Simulation summary

Calculations on C7H10O5 [P1] with r2SCAN+rVV10 yield an effective mass of electrons of 6.70 m_0.

Calculations on triclinic Cs3CuHf2Te10 [No. 2] with r2SCAN+rVV10 yield an effective mass of electrons of 2.10 m_0.

Calculations on monoclinic TlSrMnCl5 [No. 15] with r2SCAN+U+rVV10 yield an effective mass of electrons of 1.70 m_0.

Calculations on monoclinic Ba2SbO2SBr [No. 11] with r2SCAN+rVV10 yield an effective mass of electrons of 1.10 m_0.